Simulation summary

Q: What does r2SCAN meta-GGA give for Mn3C (Pnma)?
A: The rms displacement along one axis at 0 K (Mn) is 0.041 Å and the rms displacement along one axis at 0 K (C) is 0.062 Å.

Task: estimate the r2SCAN + SOC result for free holes in Mg6GeO8 (Fm-3m).
Answer: Seebeck coefficient at 900 K (doping 1e+18 per cm³) 895 μV/K, Seebeck coefficient at 900 K (doping 1e+19 per cm³) 697 μV/K, Seebeck coefficient at 900 K (doping 1e+20 per cm³) 499 μV/K and Seebeck coefficient at 900 K (doping 1e+21 per cm³) 301 μV/K

Task: estimate the r2SCAN meta-GGA result for GaNbO4 (C2/m).
Answer: electron Frohlich coupling 3.68, electron polaron binding 314 meV and mean longitudinal polar phonon 82 meV

Task: estimate the r2SCAN meta-GGA result for IrO2F (Cc).
Answer: mean phonon frequency 373 cm-1, Debye temperature of the mean phonon frequency 715 K, widest phonon gap 170 cm-1, zero point energy 69.3 meV/atom and isochoric specific heat at 298 K 0.308 J/(g K)